Simulation summary

DFT-r2SCAN predicts that Ti substituting for Sc in ScTaCr4 in F-43m (1 in 4) has a ΔE$_{sub}$ of -0.77 eV.